{"compound": "strontium gallium sulfide", "space_group": "Cccm", "system": "at 300 K", "method": "DFT-r2SCAN", "Λ_median of heat-carrying phonons [nm]": 27, "median heat-carrier speed [km/s]": 2.5, "median lifetime of heat-carrying phonons [ps]": 11}
{"compound": "AgScSnS4", "space_group": "Imma", "system": "at 600 K", "method": "DFT-r2SCAN", "Λ_median of heat-carrying phonons [nm]": 23, "median heat-carrier speed [km/s]": 2.1, "median lifetime of heat-carrying phonons [ps]": 7.4}
{"compound": "ordered Hg0.5Zn0.5Te", "space_group": "Pmn2_1", "system": "at 300 K", "method": "r2SCAN+rVV10", "Λ_median of heat-carrying phonons [nm]": 25, "median heat-carrier speed [km/s]": 1.5, "median lifetime of heat-carrying phonons [ps]": 17}
{"compound": "Mg2NbN3", "space_group": "C2/c", "system": "at 300 K", "method": "DFT-r2SCAN", "Λ_median of heat-carrying phonons [nm]": 110, "median heat-carrier speed [km/s]": 4.3, "median lifetime of heat-carrying phonons [ps]": 24}
{"compound": "Ca7SnN6", "space_group": "Ibam", "system": "at 600 K", "method": "DFT-r2SCAN", "Λ_median of heat-carrying phonons [nm]": 8.6, "median heat-carrier speed [km/s]": 3.4, "median lifetime of heat-carrying phonons [ps]": 2.2}
{"compound": "ZnInGaTe2Se2", "space_group": "P1", "system": "at 600 K", "method": "r2SCAN+rVV10", "Λ_median of heat-carrying phonons [nm]": 47, "median heat-carrier speed [km/s]": 1.9, "median lifetime of heat-carrying phonons [ps]": 22}
{"compound": "LiCrMo2O8", "space_group": "P-1", "system": "at 300 K", "method": "r2SCAN+U", "Λ_median of heat-carrying phonons [nm]": 12, "median heat-carrier speed [km/s]": 2.6, "median lifetime of heat-carrying phonons [ps]": 3.6}
{"compound": "PrPS", "space_group": "Pnma", "system": "at 300 K", "method": "DFT-r2SCAN", "Λ_median of heat-carrying phonons [nm]": 40, "median heat-carrier speed [km/s]": 2.6, "median lifetime of heat-carrying phonons [ps]": 14}